beta-silicon carbide, Au_C defect | DD-RSH-CAM | nearest-neighbour distance dNN of Au (neighbour: Si), charge +3: 2.32 Å | displacement of Au from the lattice site in charge state +3: 0.01 Å | nearest-neighbour distance dNN of Au (neighbour: Si), charge +2: 2.30 Å | displacement of Au from the lattice site in charge state +2: 0.13 Å | nearest-neighbour distance dNN of Au (neighbour: Si), charge +1: 2.30 Å | displacement of Au from the lattice site in charge state +1: 0.29 Å
zinc-blende Ge0.5Si0.5, Au_Ge defect | HSE06 | nearest-neighbour distance dNN of Au (neighbour: Si), charge -2: 2.34 Å | displacement of Au from the lattice site in charge state -2: 0.05 Å